Calculated properties

With r²SCAN+rVV10, against HSE06's band edges, we obtain for P on Se's site in Mg4ZnSe5 (R3m) an ionisation energy of the defect's deepest level with respect to the closer band edge of 1.18 eV, a depth of the donor charge transition level from the CBM of 2.45 eV and an ionisation energy E$_{A}$ of the phosphorus acceptor measured from the valence-band edge of 1.18 eV.

With r²SCAN, against HSE06's band edges, we obtain for a molybdenum atom occupying an aluminum lattice site (Mo$_{\mathrm{Al}}$) in AlZn$_{2}$O$_{2}$N (Cmc2$_{1}$) an ionisation energy of the defect's deepest level with respect to the closer band edge of 1.58 eV.

With r²SCAN, against HSE06's band edges, we obtain for an aluminum interstitial defect (Al$_{\mathrm{i}}$) in Bi$_{2}$Ba$_{2}$O$_{5}$ (P2$_{1}$/c) an ionisation energy of the defect's deepest level with respect to the closer band edge of 0.81 eV.

With r²SCAN+rVV10, against HSE06's band edges, we obtain for an antimony atom occupying a tellurium lattice site (Sb$_{\mathrm{Te}}$) in HgMg$_{3}$Te$_{4}$ (P-43m) an ionisation energy of the defect's deepest level with respect to the closer band edge of 0.90 eV, an acceptor transition level relative to the valence band maximum of 0.90 eV, a defect capture barrier E$_{b}$ (classical) of 0.36 eV and a photon energy at the acceptor emission maximum of 0.72 eV.